Computed values

- Pb3Cd5S6Te2 (space group #8), Se-on-S substitution (SeS) (site 2 of 6), 1 in 12: MACE-MPA-0 (machine-learned potential) substitution energy 0.04 eV
- orthorhombic perovskite LaGaO3, C-on-O substitution (CO) (site 1 of 2), 1 in 24: HSE substitution energy 8.31 eV